DFT results

Task: estimate the DFT (r2SCAN) result for a Ga atom (bonded to 5 O; 2.61 Å from the defect) at interstitial H (charge +1; as a hydroxyl; nearest metals Ga at 2.5 Å, Ga at 2.6 Å, Ga at 2.7 Å, In at 2.8 Å and Zn at 2.8 Å) in a-InGaZnO$_{4}$ obtained at a quenching rate of 270 K ps⁻¹ (remark: such values missed their lab check; a learned potential made the glass).
Answer: C_Q(⁷¹Ga) -33.0 MHz and asymmetry parameter η of the electric field gradient tensor 0.38